DFT results

| Formula | Symmetry | Case | Functional | Remark | Result |
|---|---|---|---|---|---|
| Hf2AlGe2 | C2/m, No. 12 | - | hybrid DFT (HSE06) | - | V/N 17.8 Å³/atom |
| LiHgSBr | P3m1, No. 156 | - | MN12-SX | - | calculated band gap 1.25 eV |
| Ta2S5 | Cmmm, No. 65 | - | HISS | - | V/N 24.7 Å³/atom |
| Ti2W | P-3m1, No. 164 | - | rev-vdW-DF2 | - | formation energy per atom -0.01 eV/atom |
| Na3Cd2Cl7 | I4/mmm | - | DFT (PBEsol) | doubtful | harmonic average of the effective mass of holes over crystal directions 2.619 m₀ |
| GaAl2P3 | Imm2, No. 44 | at 2 GPa | DFT (r2SCAN) | - | lowest optical-branch frequency at the BZ center (negative for an imaginary mode) 123.3 cm⁻¹; average lattice thermal conductivity at 300 K 48.32 W m-1 K-1; directionally averaged lattice thermal conductivity at 300 K without isotope scattering 49.59 W m-1 K-1 |
| W2TaMo3 | Cmm2 | - | PET-OMAD-S (machine-learned potential) | - | Voigt–Reuss–Hill shear modulus 94.39 GPa; E_Hill 252.3 GPa; VRH Poisson's ratio 0.337; longitudinal acoustic velocity (polycrystalline average) 5.112 km/s; polycrystalline transverse sound velocity 2.538 km/s; Debye temperature (elastic) 338.0 K |
| AuSn | P-6m2, No. 187 | - | DFT (r2SCAN) | without LO-TO splitting | highest optical phonon frequency at Γ 112 cm⁻¹ |